Calculated properties

SiCl3* dissociation into SiCl2* + Cl* on ScSi(010) (Sc/Si termination, c < a < b setting) was studied in RPBE//rev-vdW-DF2 (remark: not checked against measurements; the program warned about an electronic state), where its ΔE_rxn (species adsorbed separately) equals -1.18 eV.
The etch step (*Si)2(*SiCl)SiCl + Br2(g) → (*Si)2SiBrCl + *SiBrCl (Br2 breaking the Si-Si dimer bond) on silicon (100) surface in the 2×1 reconstruction with one chlorine atom at each end of every dimer (1.18 nm² supercell) was studied in HSE06-D3(BJ)//r²SCAN+rVV10 with a ωB97M-V cluster correction (remark: not checked against measurements; a ligand bridges two atoms, which the equation doesn't show), where its E_rxn (product minus isolated reactants) equals -0.67 eV.
Within optB88-vdW//r²SCAN+rVV10, the reaction SiH3(nBu) → SiH2(nBu)* + H* (SiH3(nBu) = butylsilane) on Ru(0001) (clean surface) (1.01 nm² surface unit cell) (remark: not checked against measurements; other bonds change too) is found to have a reaction energy to the adsorbed products, relative to the separated reactants of -3.30 eV.
Within rev-vdW-DF2, the conversion of adsorbed CHCCHCHCCH and adsorbed oxygen into adsorbed CHCCHCHCC and adsorbed OH on Mo(111) (remark: not checked against measurements) is found to have a ΔE_rxn (species adsorbed separately) of 0.36 eV.
The reaction Ru(EtCp)2 → C14H17Ru* + H* (by C-H scission; Ru(EtCp)2 = bis(ethylcyclopentadienyl)ruthenium) at a full inhibitor layer of benzenethiol (bound by PhSH → C6H5S* + ½ H2; 5.4 per nm²), less one molecule per cell, on Cu(111) (clean surface) (1.48 nm² surface unit cell) was studied in r²SCAN+rVV10 (remark: not checked against measurements; the inhibitors move aside, over an unknown barrier), where its reaction energy to the adsorbed products, relative to the separated reactants equals 1.90 eV.
Within HSE06-D3(BJ)//r²SCAN+rVV10, the reaction O-H* + HfCp(NMe2)3 → O-Hf(C5H5)(NMe2)2* + HNMe2 (HfCp(NMe2)3 = (cyclopentadienyl)tris(dimethylamido)hafnium) at a full inhibitor layer of iodoethane (bound by EtI → C2H5* + I*; 1.7 per nm²) on amorphous HfO2 surface bearing 6.7 OH groups per nm² (1.19 nm² surface unit cell) (remark: not checked against measurements; one patch of a glass that a learned potential made) is found to have a reaction energy between isolated reactants and isolated products of -1.17 eV.
The reaction [C6H4N3]* + HfCp(NMe2)3 → NMe2* + [C6H4N3]Hf(C5H5)(NMe2)2 (HfCp(NMe2)3 = (cyclopentadienyl)tris(dimethylamido)hafnium) at a full inhibitor layer of benzotriazole (bound by benzotriazole + OH* → C6H4N3* + H2O; 2.1 per nm²) on amorphous SiO2 surface bearing 4.1 OH groups per nm² (1.45 nm² surface unit cell) was studied in rev-vdW-DF2//r²SCAN+rVV10 (remark: not checked against measurements; one patch of a glass that a learned potential made; the slab has a lower form), where its reaction energy to the adsorbed products, relative to the separated reactants equals -1.24 eV.
Within rev-vdW-DF2, the reaction NO* → N* + O* on Al/Ir-terminated IrAl(110) (remark: not checked against measurements) is found to have a ΔE_rxn (species adsorbed separately) of -1.67 eV.
Within r²SCAN+rVV10, the etch step (*Si)GeF3 + *Si-F → *Si + *Si + GeF4(g) (GeF4 leaving, with a neighbour's F; once the site has reacted with 2 F2) on (100)-(2×1) Si0.5Ge0.5 with one F on each dimer atom (one Ge at the site coordinated before the step to F at 1.70, 1.74 and 1.75 Å and Si at 2.38 Å, 1.22 nm² simulation cell) (remark: not checked against measurements; one random arrangement of the alloy; other bonds change too) is found to have a reaction energy excluding product desorption of 2.09 eV.
the reaction CN* → C* + N* on Si-terminated tetragonal MoSi2(112) was studied in RPBE//rev-vdW-DF2 (remark: not checked against measurements; the surface itself rearranges), where its ΔE_rxn (species adsorbed separately) equals 0.36 eV.
The reaction HfCl4 → HfCl3* + Cl* at a full inhibitor layer of 3-hexyne (bound by hexyne → C6H9* + H*; 2.6 per nm²) on clean C54-TiSi2(001) (1.57 nm² surface unit cell) was studied in optB88-vdW//r²SCAN+rVV10 (remark: not checked against measurements; other bonds change too; the slab has a lower form), where its reaction energy to the adsorbed products, relative to the separated reactants equals 0.66 eV.
Within RPBE//rev-vdW-DF2, CH3CO* dissociation into CH3* and CO* on Rh(111) (remark: not checked against measurements) is found to have a ΔE_rxn (species adsorbed separately) of -0.25 eV.
Within rev-vdW-DF2, the reaction Al(CH3)2(Cp)* → Al(CH3)2* + (Cp)* on Al-terminated θ-CuAl2(001) (remark: this method puts whole depositions too far uphill) is found to have a ΔE_rxn (species adsorbed separately) of -0.27 eV.